DFT results

When GeNb3S6 (#193) is calculated with DFT-r2SCAN, the net spin moment is 0.00 μ_B/atom.
When Li2PaF7 (#160) is calculated with DFT-r2SCAN, the net spin moment is 0.00 μ_B/atom.
When Tl2AuBr3 (#148) is calculated with r2SCAN+rVV10, the net spin moment is 0.00 μ_B/atom.
We ran DFT-PBE on YBS3 (#33) and found that its net spin moment is 0.00 μ_B/atom.
We ran DFT-PBE on NaMnCrCl6 (#163) and found that its net spin moment is 0.89 μ_B/atom.
We ran DFT-PBE on DyRhTe (F-43m) (remark: 4f moments left out) and found that its net spin moment is 0.00 μ_B/atom.
We ran DFT-r2SCAN on Ag7ZrF15 (#160) (remark: the magnetic order is undecided) and found that its net spin moment is 0.17 μ_B/atom.
We ran DFT-PBE on RbBa2I5 (Cmcm) and found that its net spin moment is 0.00 μ_B/atom.
We ran DFT-r2SCAN on CsKFe2S4 (#5) and found that its net spin moment is 0.00 μ_B/atom.
We ran DFT-r2SCAN on Cs2RbLuCl6 (#225) and found that its net spin moment is 0.00 μ_B/atom.
When Na2Ho3F11 (P1) is calculated with DFT-r2SCAN (remark: 4f moments left out), the net spin moment is 0.00 μ_B/atom.
When CoFeVO4 (#8) is calculated with DFT-r2SCAN (remark: the magnetic order is undecided), the net spin moment is 0.00 μ_B/atom.
When VTcCl6 (#157) is calculated with r2SCAN+U, the net spin moment is 0.00 μ_B/atom.
We ran r2SCAN+U on ZnV2O4 (#88) and found that its net spin moment is 0.00 μ_B/atom.
We ran DFT-HSE06 on Pr2O3 (#167) (remark: 4f moments left out) and found that its net spin moment is 0.00 μ_B/atom.
We ran DFT-HSE06 on Ba4XeF14 (I4/m) and found that its net spin moment is 0.00 μ_B/atom.